Calculated properties

TbHO (space group #62), shells: H 1s O 2p / PBE-1/2 on H 1s and O 2p (remark: 4f levels left out) / direct–fundamental gap difference from DFT-1/2 (PBE, self-energy correction on H 1s and O 2p) 0.58 eV
Ba3In2Pb2 (space group #71) / r2SCAN / magnetic moment per atom 0.0 μB per atom